DFT results

Task: estimate the CCSD(T)//PBE0-D3(BJ) result for the gas-phase reaction HfCl3 → HfCl2 + Cl (remark: not checked against measurements).
Answer: bond dissociation enthalpy, ΔH_298 487.8 kJ/mol

Task: estimate the ωB97M(2)//PBE0-D3(BJ) result for the gas-phase reaction NbCl4(NHMe) → NbCl4 + NHMe (remark: not checked against measurements).
Answer: bond dissociation enthalpy, ΔH_298 267.9 kJ/mol

Q: What does ωB97M(2)//PBE0-D3(BJ) give for the gas-phase reaction Mo(NEtMe)4 → Mo(NEtMe)3 + NEtMe (remark: not checked against measurements)?
A: The bond dissociation enthalpy, ΔH_298 is 302.8 kJ/mol.

Task: estimate the CCSD(T)//PBE0-D3(BJ) result for the gas-phase reaction ZrCl4(OMe2) → ZrCl4 + Me2O (remark: not checked against measurements).
Answer: bond dissociation enthalpy, ΔH_298 75.6 kJ/mol

Task: estimate the PBE0-D3(BJ) result for the gas-phase reaction MoCpMe(CO)3 → MoCp(CO)3 + Me.
Answer: bond dissociation enthalpy, ΔH_298 187.0 kJ/mol and ΔS<sub>rxn</sub> at 298 K and 1 bar 170 J/(mol K)

Task: estimate the r2SCAN-D4//PBE0-D3(BJ) result for the gas-phase reaction GeCl2(NCMe) → GeCl2 + MeCN (NCMe: acetonitrile) (remark: not checked against measurements).
Answer: bond dissociation enthalpy, ΔH_298 45.2 kJ/mol

Task: estimate the CCSD(T)//PBE0-D3(BJ) result for the gas-phase reaction BMe2(NCO) → BMe2 + NCO (remark: not checked against measurements).
Answer: bond dissociation enthalpy, ΔH_298 565.4 kJ/mol

Q: What does r2SCAN-D4//PBE0-D3(BJ) give for the gas-phase reaction Sn(allyl)Me3 → SnMe3 + allyl (remark: not checked against measurements)?
A: The bond dissociation enthalpy, ΔH_298 is 196.9 kJ/mol.

Q: What does r2SCAN-D4//PBE0-D3(BJ) give for the gas-phase reaction GaMe(NH2)2 → GaMe(NH2) + NH2 (remark: not checked against measurements; a structure keeps a stray imaginary mode)?
A: The bond dissociation enthalpy, ΔH_298 is 357.5 kJ/mol.

Task: estimate the PBE0-D3(BJ) result for the gas-phase reaction TiCpH3 → TiCpH2 + H (remark: not checked against measurements).
Answer: bond dissociation enthalpy, ΔH_298 224.2 kJ/mol and ΔS<sub>rxn</sub> at 298 K and 1 bar 140 J/(mol K)

Task: estimate the ωB97M-V//PBE0-D3(BJ) result for the gas-phase reaction InMe2(OH) → InMe2 + OH (remark: not checked against measurements).
Answer: bond dissociation enthalpy, ΔH_298 391.2 kJ/mol, ΔG<sub>r</sub> at 298 K and 1 bar 346 kJ/mol, ΔG<sub>r</sub> at 500 K and 1 bar 315 kJ/mol and ΔG<sub>r</sub> at 700 K and 1 bar 285 kJ/mol

Q: What does r2SCAN-D4//PBE0-D3(BJ) give for the gas-phase reaction Zr(vinyl)(NMe2)3 → Zr(NMe2)3 + vinyl (remark: not checked against measurements)?
A: The bond dissociation enthalpy, ΔH_298 is 321.3 kJ/mol.

Q: What does CCSD(T)//PBE0-D3(BJ) give for the gas-phase reaction InBr3(NCMe) → InBr3 + MeCN (NCMe: acetonitrile)?
A: The bond dissociation enthalpy, ΔH_298 is 79.7 kJ/mol.

Q: What does ωB97M-V//PBE0-D3(BJ) give for the gas-phase reaction SeH(NMe2) → SeH + NMe2 (remark: not checked against measurements)?
A: The bond dissociation enthalpy, ΔH_298 is 197.1 kJ/mol, the ΔG<sub>r</sub> at 298 K and 1 bar is 148 kJ/mol, the ΔG<sub>r</sub> at 500 K and 1 bar is 115 kJ/mol and the ΔG<sub>r</sub> at 700 K and 1 bar is 83 kJ/mol.

Q: What does ωB97M-V//PBE0-D3(BJ) give for the gas-phase reaction AlEt2 → AlEt + Et (remark: not checked against measurements)?
A: The bond dissociation enthalpy, ΔH_298 is 155.1 kJ/mol, the ΔG<sub>r</sub> at 298 K and 1 bar is 103 kJ/mol, the ΔG<sub>r</sub> at 500 K and 1 bar is 66 kJ/mol and the ΔG<sub>r</sub> at 700 K and 1 bar is 29 kJ/mol.

Task: estimate the r2SCAN-D4//PBE0-D3(BJ) result for the gas-phase reaction GaHI2 → GaI2 + H (remark: not checked against measurements).
Answer: bond dissociation enthalpy, ΔH_298 289.0 kJ/mol